Ca(N2H4)2(BH4)2 (C2/m, #12) by r²SCAN + spin-orbit coupling → valence spin splitting 0.00 meV, valence spin splitting coefficient α 0.00 eV Å, conduction spin splitting 0.00 meV, conduction spin splitting coefficient α 0.00 eV Å
CsGaBr3 (P21/c, #14) by r²SCAN + spin-orbit coupling → valence spin splitting 0.00 meV, valence spin splitting coefficient α 0.00 eV Å, conduction spin splitting 0.00 meV, conduction spin splitting coefficient α 0.00 eV Å
C17H13ClN2O (P-1, #2) by r²SCAN + spin-orbit coupling → valence spin splitting 0.00 meV, valence spin splitting coefficient α 0.00 eV Å, conduction spin splitting 0.00 meV, conduction spin splitting coefficient α 0.00 eV Å
Ca6N3H2Br (P-3m1) by r²SCAN + spin-orbit coupling → valence spin splitting 0.00 meV, valence spin splitting coefficient α 0.00 eV Å, conduction spin splitting 0.00 meV, conduction spin splitting coefficient α 0.00 eV Å